Computed values

crystal	symmetry	system	theory	remark	defect formation energy [eV]
rhombohedral La$_{8}$P$_{3}$NTe$_{4}$	R-3m	neutral native La interstitial, 32-atom supercell, elemental reference states	r2SCAN+SOC	doubtful: it includes the strain energy of another functional's geometry	3.11
tetragonal Ga$_{3}$In$_{2}$As$_{4}$Sb	I-4m2	neutral antisite Sb on the Ga sublattice (site 2 of 2), 30-atom supercell, elemental reference states	r2SCAN	-	2.41
LiNiH3	Pm-3m	neutral B interstitial, 40-atom cell, from the pure elements	PBEsol	doubtful	2.67
monoclinic NbBaP$_{2}$O$_{8}$	C2/m	neutral native O interstitial, 36-atom supercell, elemental reference states	MACE-MPA-0 (machine-learned potential)	-	-2.48
CaRh2B2	Fddd	neutral Ca-on-Rh antisite, 30-atom cell, from the pure elements	PET-OMAD-S (machine-learned potential)	-	4.08
tetragonal AlRu$_{2}$Ta$_{3}$	P4/mmm	neutral vacant Ru site, 24-atom supercell, elemental reference states	PBEsol	-	2.35
Ba2HfSe4	P21/m	neutral Li interstitial, 28-atom cell, from the pure elements	LDA	doubtful: it includes the strain energy of another functional's geometry	-0.56
trigonal AlInLa	P31m	neutral antisite In on the Al sublattice (next to 6 In and 3 La), 27-atom supercell, elemental reference states	PET-OMat-S (machine-learned potential)	-	0.13
tetragonal PdRu$_{3}$Sc$_{4}$	P4/mmm	neutral vacant Ru site (site 2 of 3), 32-atom supercell, elemental reference states	r2SCAN	-	1.04
hexagonal CuNaS	P6$_{3}$/mmc	neutral antisite Na on the Cu sublattice, 24-atom supercell, elemental reference states	r2SCAN+D4	-	-0.12
orthorhombic GaNi$_{14}$Ir	Amm2	neutral vacant Ni site (site 6 of 7), 48-atom supercell, elemental reference states	PBEsol	-	1.29
trigonal Ru$_{3}$Mn$_{8}$Nb	P3m1	neutral antisite Ru on the Mn sublattice (site 2 of 4), 36-atom supercell, elemental reference states	SevenNet-l3i5 (machine-learned potential)	-	0.55
cubic Y$_{3}$MgC	Pm-3m	neutral vacant Mg site, 40-atom supercell, elemental reference states	LDA	-	1.56
NbTi3O8	C2/m	neutral O interstitial, 36-atom cell, from the pure elements	PBEsol	-	-1.16
rhombohedral Ti$_{2}$GeN	R-3m	neutral vacant Ti site, 28-atom supercell, elemental reference states	HSE06	doubtful: it includes the strain energy of another functional's geometry	1.76
orthorhombic Al$_{3}$In$_{5}$As$_{8}$	P222	neutral antisite Al on the In sublattice (site 4 of 4), 32-atom supercell, elemental reference states	r2SCAN+D3(BJ)	-	-0.35
orthorhombic AuScBaS$_{3}$	Cmcm	neutral vacant S site (3-fold site), 36-atom supercell, elemental reference states	PBEsol	-	1.84
trigonal PdK$_{2}$F$_{6}$	P-3m1	neutral native Pd interstitial, 27-atom supercell, elemental reference states	AM05	doubtful: it includes the strain energy of another functional's geometry	2.42
tetragonal NiPd$_{2}$Sc	P4/mmm	neutral antisite Ni on the Sc sublattice, 32-atom supercell, elemental reference states	r2SCAN	doubtful: it includes the strain energy of another functional's geometry	3.11
TaNb2AsP2	Imm2	neutral As interstitial, 48-atom cell, from the pure elements	r2SCAN	-	4.55
trigonal TiZrHfTe$_{6}$	P3m1	neutral native Zr interstitial, 36-atom supercell, elemental reference states	r2SCAN+D3(BJ)	-	-1.06
trigonal Hf$_{2}$Se$_{3}$	P-31c	neutral native Hf interstitial, 40-atom supercell, Hf-rich conditions	HSE06	doubtful: it includes the strain energy of another functional's geometry	1.09
monoclinic Ti$_{3}$HfMg$_{2}$O$_{10}$	Cm	neutral vacant O site (site 4 of 10), 48-atom supercell, elemental reference states	PBEsol	-	5.92
tetragonal CaSrO$_{2}$	P4/mmm	neutral vacant O site (next to 4 Ca and 2 Sr), 32-atom supercell, elemental reference states	MACE-MPA-0+D3(BJ) (machine-learned potential)	-	6.34